{"compound": "cubic Rh2GaAl", "space_group": "Fm-3m, #225", "method": "DFT-r2SCAN", "shear modulus of elasticity [GPa]": 98.2, "Young modulus [GPa]": 256, "Poisson ratio (ν)": 0.30, "crystallographic density Dx [g/cm^3]": 9.41, "B [GPa]": 216, "universal anisotropy factor AU": 0.08}
{"compound": "hexagonal La10Sn3Te3", "space_group": "P-62m, #189", "method": "DFT-r2SCAN", "shear modulus of elasticity [GPa]": 28.0, "Young modulus [GPa]": 71.2, "Poisson ratio (ν)": 0.27, "crystallographic density Dx [g/cm^3]": 6.61, "B [GPa]": 51.9, "universal anisotropy factor AU": 0.07}
{"compound": "hexagonal Hf6RuBi2", "space_group": "P-62m, #189", "method": "DFT-r2SCAN", "shear modulus of elasticity [GPa]": 57.5, "Young modulus [GPa]": 149, "Poisson ratio (ν)": 0.30, "crystallographic density Dx [g/cm^3]": 13.4, "B [GPa]": 122, "universal anisotropy factor AU": 0.39}
{"compound": "monoclinic C6H6CaCl2N2O", "space_group": "Pc, #7", "method": "r²SCAN+rVV10", "shear modulus of elasticity [GPa]": 6.1, "Young modulus [GPa]": 16.1, "Poisson ratio (ν)": 0.33, "crystallographic density Dx [g/cm^3]": 1.66, "B [GPa]": 14.4, "universal anisotropy factor AU": 2.3}
{"compound": "La2O", "space_group": "P4/mmm", "method": "DFT-r2SCAN", "shear modulus of elasticity [GPa]": 29.1, "Young modulus [GPa]": 77.2, "Poisson ratio (ν)": 0.33, "crystallographic density Dx [g/cm^3]": 7.05, "B [GPa]": 73.7, "universal anisotropy factor AU": 0.37}
{"compound": "rhombohedral Sc4MgRh2Pd", "space_group": "R-3m, #166", "method": "DFT-r2SCAN", "shear modulus of elasticity [GPa]": 38.5, "Young modulus [GPa]": 103, "Poisson ratio (ν)": 0.34, "crystallographic density Dx [g/cm^3]": 5.95, "B [GPa]": 110, "universal anisotropy factor AU": 0.00}
{"compound": "CaLaRh4Ge4", "space_group": "P4/mmm", "method": "DFT-r2SCAN", "shear modulus of elasticity [GPa]": 65.1, "Young modulus [GPa]": 165, "Poisson ratio (ν)": 0.27, "crystallographic density Dx [g/cm^3]": 8.01, "B [GPa]": 119, "universal anisotropy factor AU": 0.27}
{"compound": "tetragonal CeNi2B2C", "space_group": "I4/mmm, #139", "method": "DFT-r2SCAN", "shear modulus of elasticity [GPa]": 68.5, "Young modulus [GPa]": 182, "Poisson ratio (ν)": 0.33, "crystallographic density Dx [g/cm^3]": 7.25, "B [GPa]": 181, "universal anisotropy factor AU": 0.78}
{"compound": "one-dimensional long-period superstructure PdCu3", "space_group": "P4/mmm, #123", "method": "DFT-r2SCAN", "shear modulus of elasticity [GPa]": 57.8, "Young modulus [GPa]": 156, "Poisson ratio (ν)": 0.35, "crystallographic density Dx [g/cm^3]": 9.96, "B [GPa]": 169, "universal anisotropy factor AU": 1.4}
{"compound": "tetragonal BaAg2Ta2O7", "space_group": "I4/mmm, #139", "method": "DFT-r2SCAN", "shear modulus of elasticity [GPa]": 62.0, "Young modulus [GPa]": 165, "Poisson ratio (ν)": 0.33, "crystallographic density Dx [g/cm^3]": 8.07, "B [GPa]": 154, "universal anisotropy factor AU": 0.94}
{"compound": "orthorhombic La2MgCo2", "space_group": "Cmmm, #65", "method": "DFT-r2SCAN", "shear modulus of elasticity [GPa]": 20.8, "Young modulus [GPa]": 53.9, "Poisson ratio (ν)": 0.29, "crystallographic density Dx [g/cm^3]": 5.65, "B [GPa]": 41.9, "universal anisotropy factor AU": 0.62}
{"compound": "tetragonal CsCu4S3", "space_group": "P4/mmm, #123", "method": "DFT-r2SCAN", "shear modulus of elasticity [GPa]": 23.4, "Young modulus [GPa]": 60.9, "Poisson ratio (ν)": 0.30, "crystallographic density Dx [g/cm^3]": 5.31, "B [GPa]": 50.5, "universal anisotropy factor AU": 0.68}
{"compound": "orthorhombic BaYCuTe2Se", "space_group": "Cmcm, #63", "method": "r²SCAN+rVV10", "shear modulus of elasticity [GPa]": 29.7, "Young modulus [GPa]": 73.9, "Poisson ratio (ν)": 0.24, "crystallographic density Dx [g/cm^3]": 6.02, "B [GPa]": 47.9, "universal anisotropy factor AU": 0.30}
{"compound": "cubic AgPd4Se8", "space_group": "F-43m, #216", "method": "DFT-r2SCAN", "shear modulus of elasticity [GPa]": 15.3, "Young modulus [GPa]": 42.2, "Poisson ratio (ν)": 0.37, "crystallographic density Dx [g/cm^3]": 6.47, "B [GPa]": 55.9, "universal anisotropy factor AU": 1.3}
{"compound": "orthorhombic TaCrMn", "space_group": "Imma, #74", "method": "DFT-r2SCAN", "shear modulus of elasticity [GPa]": 90.9, "Young modulus [GPa]": 235, "Poisson ratio (ν)": 0.29, "crystallographic density Dx [g/cm^3]": 11.6, "B [GPa]": 188, "universal anisotropy factor AU": 0.14}
{"compound": "orthorhombic Au2O3", "space_group": "Fdd2, #43", "method": "DFT-r2SCAN", "shear modulus of elasticity [GPa]": 45.5, "Young modulus [GPa]": 119, "Poisson ratio (ν)": 0.31, "crystallographic density Dx [g/cm^3]": 11.1, "B [GPa]": 92.7, "universal anisotropy factor AU": 1.4, "experiment": "density = 11.33 g/cm³"}